DFT results

When Ni_1 on monolayer WSe$_2$ is calculated with PBEsol (remark: the same calculation in r2SCAN+rVV10 missed its lab check on barriers), the lowest hopping diffusion barrier is 1.040 eV.
When the dissociation of adsorbed BH$_2$F into adsorbed BH$_2$ and F on Rh(211) is calculated with RPBE//rev-vdW-DF2 (remark: not checked against measurements), the reaction energy with each species adsorbed separately is 0.63 eV.
We ran r²SCAN+rVV10//rev-vdW-DF2 on Ti(NH$_3$)I$_2$ on N/Ti-terminated TiN(100) (remark: the same calculation in rev-vdW-DF2 missed its lab check) and found that its energy of formation from Ti(s), HI(g), NH$_3$(g) and H$_2$(g) is -5.13 eV.
We ran RPBE ΔSCF on r²SCAN+rVV10 geometries on a Hf atom (bonded to 4 Cl, and to 2 Si and 2 Ti of the surface) of intact adsorbed HfCl4 on bare C54-phase TiSi$_2$(001) (θ = 0.64 nm⁻²) (remark: its lab check passed, but had no case like this; the thin slab distorts; the surface is metastable, as it has a lower form; partly dissociated, with a bond stretched by over 18%; its calibration, in a metal, may not carry over; less sure for a transition metal in a compound) and found that its Hf 4f7/2 core-level binding energy relative to E$_F$ (calibrated against one experimental peak) is 15.17 eV.
When an O atom (bonded to 1 In, 1 Ga and 2 Zn; 3.63 Å from the defect) at an O vacancy (charge 0; the missing O was bonded to 1 In, 1 Ga and 1 Zn; nearest metals Ga at 1.7 Å, Zn at 1.8 Å, In at 2.4 Å, Zn at 3.2 Å and In at 3.4 Å) in InGaZnO$_4$ (amorphous) is calculated with r2SCAN (remark: not checked against measurements; a learned potential made the glass; with the core hole its sign may differ), the O 1s BE shift (initial state only) vs. mean O BE of the defect-free film is 0.19 eV and the ΔE$_B$(O 1s, initial state) with respect to the same site in the defect-free cell is 0.10 eV.
When an O atom (neighbours Zn at 1.83 Å (which has 3 O), In at 2.09 Å (5 O), In at 2.11 Å (6 O); 2.98 Å from the defect) at an O vacancy (charge +2; the missing O was bonded to 2 In and 2 Zn; nearest metals Zn at 1.9 Å, In at 2.2 Å, In at 2.3 Å, Zn at 2.5 Å and In at 3.6 Å) in amorphous InGaZnO_x (In/Ga/Zn molar ratio 3/1/2) (spectral broadening 1 eV, measured ZnO peak used as the energy calibration standard) is calculated with r²SCAN with a full core hole (remark: not checked against measurements; a learned potential made the glass), the O K-edge XAS peak cross-section (1st of 5 peaks) is 1.17 Mb, the peak absorption cross section at the oxygen K edge (2nd peak out of 5) is 0.52 Mb, the σ$_{abs}$ at the 3rd of 5 O K-edge peaks is 0.55 Mb, the photoabsorption cross-section σ at O K-edge peak 4 of 5 is 0.46 Mb and the photoabsorption cross-section σ at O K-edge peak 5 of 5 is 0.45 Mb.
When gaseous B(NiPr2)3 is calculated with PBE0-D3(BJ), the dipole moment is 0.00 D, the HOMO level is -5.70 eV, the calculated ε$_{LUMO}$ − ε$_{HOMO}$ is 5.43 eV, the ZPE is 1560.8 kJ mol⁻¹, the S°(298 K) is 715 J/(mol K) and the harmonic wavenumber of the most intense infrared absorption is 1352 1/cm.
When an O atom (bonded to 4 In at 2.12 to 2.26 Å) in In$_2$O$_3$ (amorphous) (undefected host, quenched structure no. 4) is calculated with r²SCAN with semicore states (remark: such values missed their lab check; a learned potential made the glass), the oxygen-17 quadrupolar coupling C_Q is 1.50 MHz.
We ran rev-vdW-DF2 on the reaction CCHCH2O* + O* → CCHCHO* + OH* on Co(0001) (remark: this method missed its lab check) and found that its transition-state energy relative to the separately adsorbed reactants is 1.11 eV.
We ran CCSD(T)//ωB97X-D3(BJ) on the gas-phase dissociation COBr → CO + Br (remark: not checked against measurements) and found that its BDE(0 K) is -0.17 eV.
When a free-standing (111) film of 5 cation layers cut from cubic (fluorite, Fm-3m) CeO2 (with 7 H2O taken up on each face per 51 Å² cell) is calculated with r²SCAN+rVV10 (remark: the same calculation in HSE06 missed its lab check; some molecules are loosely bound and turn easily; sensitive to the arrangement of H; the k-mesh can miss a band edge), the bulk-referenced ionization potential (average of the two surfaces) is 5.99 eV.
We ran scalar-relativistic LDA on an isolated Ge⁰–Kr⁰ atom pair (lowest state identified, atoms colliding head-on, vs. initial relative kinetic energy) (remark: not checked against measurements) and found that its internuclear separation at closest approach for E = 1000 eV is 0.608 angstrom and its internuclear separation at closest approach for E = 3000 eV is 0.4224 angstrom.
When splitting of chemisorbed SiBr$_2$I into adsorbed SiBrI and a bromine adatom on Si-terminated Mo$_3$Si(110) is calculated with harmonic transition-state theory on rev-vdW-DF2 (remark: this method missed its lab check on barriers), the log10(k$_f$/s⁻¹) at 200 °C is 10.1, the log10(k$_f$/s⁻¹) at 300 °C is 10.6, the log10(k$_f$/s⁻¹) at 400 °C is 10.9 and the log10 of the reverse rate constant in s⁻¹ at 300 °C, per site at unit coverages is 11.1.
When Ge on Si's site next to a vacancy of N in β-Si3N4 (P63/m) (charge 0, spin 1/2, on the N site with 3 Si at a mean 1.73 Å, about Cs symmetry, nucleus: N with 3 Si at 1.74 to 1.75 Å, 1.74 Å from the atom with the most spin) is calculated with r²SCAN on HSE06 geometries (remark: in a test radical the isotropic part was over 25% off the all-electron value), the ¹⁴N Fermi contact hyperfine constant is 13.7 MHz and the ¹⁴N anisotropic hyperfine constant b (A∥ = a + 2b) is 1.15 MHz.
We ran RPBE on r²SCAN geometries on the Na$_\text{Ni}$ defect in nickel monoaluminide (Pm$\bar{3}$m) (rich conditions defined by equilibrium with the elemental solids or by vacancy formation energies falling to zero, other intermetallic or compound phases disregarded) (remark: not checked against measurements) and found that its Na impurity formation energy in the Ni-rich limit, referenced to bulk Na is 3.29 eV and its Na impurity formation energy in the Al-rich limit, referenced to bulk Na is 2.25 eV.
We ran HISS on a nearest-neighbor Sn$_\text{Ga}$–V$_\text{N}$ pair in wurtzite gallium(III) nitride (total spin moment of 0 μB in the +2 charge state and 1 μB in the +1 charge state) (remark: from an extrapolated curve; such barriers missed their lab check, and real ones can be far lower) and found that its classical barrier for electron capture at charge state +2 (configuration-coordinate diagram) is 0.04 eV.
When H migration by the interstitial mechanism in ZrN (Fm-3m) (no tunneling) is calculated with r²SCAN + harmonic transition-state theory (remark: not checked against measurements), the deuterium-to-hydrogen diffusivity ratio at 100 °C is 0.82, the deuterium-to-hydrogen diffusivity ratio at 400 °C is 0.83 and the deuterium-to-hydrogen diffusivity ratio at 800 °C is 0.78.
We ran rev-vdW-DF2 on the elementary step H$_2$O(ads) + Cl(ads) → HCl(ads) + OH(ads) on the Si-terminated (110) surface of Mo$_5$Si$_3$ (remark: this method missed its lab check; the top lies below the separated reactants or products) and found that its transition-state energy relative to the separately adsorbed reactants is 0.76 eV.
We ran r²SCAN + T-matrix and Boltzmann transport on the As$_\text{Ga}$ defect in cubic gallium(III) phosphide (charge q = 0, n$_{def}$ = 1×10²⁰ cm⁻³) (remark: this method missed its lab check) and found that its mean inverse phonon lifetime at 0.5 THz from the defect mass difference alone is 5.1e-05 ns⁻¹, its mean inverse phonon lifetime at 1 THz from the defect mass difference alone is 0.00094 ns⁻¹, its mean inverse phonon lifetime at 1.5 THz from the defect mass difference alone is 0.0061 ns⁻¹, its mean inverse phonon lifetime at 2 THz from the defect mass difference alone is 0.031 ns⁻¹ and its mean inverse phonon lifetime at 3 THz from the defect mass difference alone is 0.54 ns⁻¹.
We ran RPBE-D3//r²SCAN+rVV10 on WOCl4 adsorbed on bare α-Al2O3(0001) (coverage 0.73 per nm², reacted: split into WOCl2 (on Al and O) and 2 × Cl (on Al), 2 W-Cl bonds opened) (remark: not checked against measurements; other products may be lower) and found that its adsorption energy with surface reaction, referenced to the gas-phase molecule (exothermic negative) is -3.37 eV.
We ran r²SCAN+rVV10 on wurtzite ZnO alloyed with Mg at 75% of the cation sites (unstressed, one Mg$_{36}$Zn$_{12}$O$_{48}$ SQS, uniform polarity inversion across the flat-layer hexagonal state) and found that its volume per cation site (TS) is 22.94 Å^3, its axial ratio c/a of the saddle-point configuration is 1.413 and its calculated bandgap (at the transition state) is 3.15 eV.
We ran r²SCAN on r²SCAN+rVV10 geometries on a C atom (in C2H6N; bonded to 3 H and N; C-N 1.47 Å) of the adsorbed product of the step Hf(NMe2)4 → Hf(NMe2)3* + NMe2* on clean AlN(10$\bar{1}$0) surface (θ = 1.08 nm⁻²) (remark: the product may have lower forms) and found that its C Bader charge (ground state) is 0.34 e, its net Bader charge of the core-ionized carbon atom, core-hole charge included is -0.79 e and its screening electrons gained by the adsorbate with the core hole (Bader count, which overstates charge transfer) is 0.17.
When a Zn atom (bonded to 4 O; 3.00 Å from the defect) at an O vacancy holding two H (charge 0; as two H on metals; the missing O was bonded to 1 In and 3 Zn; nearest metals Zn at 1.8 Å, In at 2.1 Å, Zn at 2.1 Å, Zn at 2.6 Å and Zn at 3.5 Å) in amorphous In-Ga-Zn oxide (In:Ga:Zn = 1:1:2) is calculated with r2SCAN (remark: such values missed their lab check; a learned potential made the glass), the ⁶⁷Zn quadrupole coupling constant (C_Q) is 24.8 MHz and the quadrupolar asymmetry parameter η$_Q$ is 0.70.
When an In atom (bonded to 5 O at 2.06 to 2.23 Å) in amorphous In-Ga-O with In:Ga = 1:2 (undefected host, quenched structure no. 1) is calculated with LAK on r²SCAN geometries (remark: such values missed their lab check, which had only other elements; a learned potential made the glass), the quadrupole coupling constant C_Q of ¹¹⁵In is 263 MHz.
When the Nb$_\text{Co}$ defect in fluorite-type cobalt disilicide (Fm$\bar{3}$m) is calculated with RPBE (remark: not checked against measurements), the minimum principal component of the elastic dipole tensor (positive = expansive) is 3.7 eV, the intermediate eigenvalue of the elastic dipole tensor (positive for lattice expansion) is 19.3 eV and the highest principal component of the elastic dipole tensor, P$_{max}$ (positive for expansion of the host) is 19.3 eV.
We ran LDA on Pca2_1 ZrO$_2$:(La,Y) with 3.12% La and 3.12% Y on the cation sublattice and 1.56% charge-compensating V_O on the O sublattice (fully relaxed, one Zr$_{30}$LaYO$_{63}$ special quasirandom structure (SQS), single-domain, x_1 along the long axis and x_3 along P, with P referenced to fluorite) (remark: not checked against measurements) and found that its piezoelectric charge constant d33 is -4.0 pm/V, its piezoelectric charge constant d31 is 0.2 pm/V, its piezoelectric charge constant d32 is -3.8 pm/V, its piezoelectric charge constant d15 is -1.6 pm/V, its piezoelectric charge constant d24 is 8.9 pm/V and its effective d33,f of a film clamped by its substrate, along c is -5.25 pm/V.
We ran RPBE on interstitial O at the coincidence interface of B20 CoSi(001) with Ti(0001) (one solute atom per 1.15 nm², matched at 6:15 surface cells, rotated by 0°, Ti strained by 3.4% and -0.5%) (remark: the same calculation in r2SCAN missed its lab check; an idealized interface, with no sites tried inside the Ti; the partner has distorted; the interface was relaxed in a higher electronic state; the conductor would break within itself first) and found that its change in Griffith work of interfacial separation per solute atom (Rice-Wang, negative if embrittling), solute on the CoSi fracture surface is 1.74 eV.
We ran RPBE + harmonic transition-state theory on rescaled r²SCAN geometries and vibrations on N$_\text{i}$ migration in iridium monosilicide (Pnma) (∥ [010] (fastest axis), P_NH$_3$ = P_H$_2$ = 1 bar, dilute behavior assumed, formation of compound phases excluded) (remark: not checked against measurements; reaching this path from the most stable site may cost more) and found that its common logarithm of the permeability coefficient in atoms per metre per second at 100 °C is -27.3, its common logarithm of the permeability coefficient in atoms per metre per second at 400 °C is -4.7 and its common logarithm of the permeability coefficient in atoms per metre per second at 800 °C is 5.9.
We ran r2SCAN on interstitial Sn in zinc-blende GaAs (F-43m) (in the lowest form on its migration path) (remark: a rival form or path lies close; this method missed its lab check) and found that its relaxation volume for q = +2, E$_F$ at the VBM is 34.5 Å^3 and its defect relaxation volume in charge state +2 at E$_F$ = E$_{CBM}$ is 70.0 Å^3.
We ran r²SCAN+rVV10 on a C atom (in C7H11NZr; bonded to H, 2 C and Zr; one of 5 alike) of the adsorbed product of the step O-H* + O-Zr(C5H5)(NMe2)2* → (O)2Zr(C5H5)(NMe2)* + HNMe2 (earlier: ZrCp(NMe2)3 binds at O-H and loses NMe2 as HNMe2) on amorphous SiO$_2$ bearing 4.1 OH groups per square nanometer (θ = 0.69 nm⁻²) (remark: one small patch, and a learned potential made the glass; the surface is metastable, as it has a lower form; the product may have lower forms) and found that its internuclear distance of the carbon-hydrogen bond is 1.08 angstrom, its shortest C–C bond is 1.41 angstrom, its upper end of the C–C bond-length range is 1.42 angstrom, its internuclear distance of the carbon-zirconium bond is 2.54 angstrom and its height relative to the topmost heavy atom of the surface before adsorption is 3.0 angstrom.
When the reaction O-H* + HfI4 → O-HfI3* + HI at a full inhibitor layer of (dimethylamino)trimethylsilane (bound by SiMe3(NMe2) + H* → SiC3H9* + C2H7N; 2.5 per nm²) on amorphous HfO$_2$ surface bearing 6.7 OH groups per nm² (A = 1.19 nm², P = 10 Pa) is calculated with transition-state theory on r²SCAN+rVV10 (remark: not checked against measurements; one patch of a glass that a learned potential made; with estimated vibrations), the log₁₀ of the net reaction rate per surface site (s⁻¹) at 150 °C, side reactions ignored is -7.5, the log₁₀ of the net reaction rate per surface site (s⁻¹) at 250 °C, side reactions ignored is -6.5 and the log₁₀ of the net reaction rate per surface site (s⁻¹) at 350 °C, side reactions ignored is -5.8.
We ran optB88-vdW//rev-vdW-DF2 on CCHCHC(C)O* → CCHCHCO* + C* on Ir(211) (remark: the same calculation in rev-vdW-DF2 missed its lab check; the barrier may be far too high, as the path may not begin at the reactant's lowest pose) and found that its transition-state energy relative to the adsorbed reactant is 1.38 eV.